LAK on r²SCAN geometries predicts that an O atom (bonded to 1 In and 3 Zn; 3.01 Å from the defect) at interstitial H (charge -1; as a hydroxyl; nearest metals Zn at 2.5 Å, Zn at 2.6 Å, In at 2.7 Å, In at 2.9 Å and Zn at 2.9 Å) in a-InGaZnO (In:Ga:Zn = 2:1:3) (remark: such values missed their lab check; a learned potential made the glass; it may ionize in a larger cell; metals trap two of the electrons, and in HSE06 such forms are almost never as stable as charge +1) has a quadrupole coupling C_Q of ¹⁷O of 3.65 MHz.
RPBE on rescaled r²SCAN geometries predicts that (110) cleavage of cubic Ru in Fm-3m (bulk interplanar distance at the cut d = 1.34 Å) (remark: not checked against measurements) has a relaxed work of separation (both faces together, in the 1×1 cell) of 5.13 J/m², a rigid work of separation (both faces together, unrelaxed) of 5.58 J/m² and a peak traction (in rigid separation, estimated at r2SCAN's peak opening) of 34.0 GPa.
RPBE//rev-vdW-DF2 predicts that the reaction Cu(P(CH3)3)(Cp)* → Cu(Cp)* + P(CH3)3* on Al-terminated θ-CuAl2(001) (remark: this method puts whole depositions too far uphill) has a reaction energy (each species adsorbed separately) of -0.67 eV.
RPBE//r²SCAN+rVV10 gives the reaction O-H* + WF6 → O-WF5* + HF (first ligand exchange) on germanium (100)-(2×1) surface passivated with one OH and one H per dimer, OH groups in a line on one side of the dimer row (surface cell area 1.28 nm²) (remark: not checked against measurements) an adsorption energy before reaction (negative if bound) of 0.39 eV, a reaction energy (from the separated reactants to the separated products) of -0.03 eV, a reaction energy (from the separated reactants to the adsorbed products, before desorption) of -0.29 eV and a desorption energy of the gaseous product of 0.26 eV.